Q: What does r²SCAN+rVV10 give for PtRhSbTe3 in P21?
A: The calculated energy band gap is 0.00 eV.

Task: estimate the HSE result for K$_{2}$GeP$_{2}$ in Ibam.
Answer: calculated energy band gap 1.91 eV

Q: What does HSE give for La2InSbN2 in R3m?
A: The calculated energy band gap is 1.36 eV.

Q: What does r²SCAN+rVV10 give for Ag12Cd12Ga11CmTe36 in Cm?
A: The calculated energy band gap is 0.40 eV.

Q: What does HSE give for Sr$_{16}$Co$_{7}$PdMo$_{8}$O$_{48}$ in P-1?
A: The calculated energy band gap is 2.06 eV.

Q: What does r²SCAN+U give for BeCo$_{2}$Al$_{6}$O$_{12}$ in P-3m1?
A: The calculated energy band gap is 3.80 eV.

Task: estimate the HSE result for CdPt3O6 in Cmmm.
Answer: calculated energy band gap 1.21 eV

Task: estimate the HSE06+D3 result for W$_{7}$S$_{30}$ in P1.
Answer: calculated energy band gap 2.55 eV

Q: What does r²SCAN give for Pt2AuAl in P4/mbm?
A: The calculated energy band gap is 0.00 eV.

Task: estimate the HSE result for CaTbAlTe4 in Pnma (remark: 4f levels left out).
Answer: calculated energy band gap 2.09 eV

Q: What does r²SCAN give for Ca6Nb10C15 in Im-3m?
A: The calculated energy band gap is 0.00 eV.

Q: What does HSE give for Bi5Ir3Mo12O48 in R3?
A: The calculated energy band gap is 2.93 eV.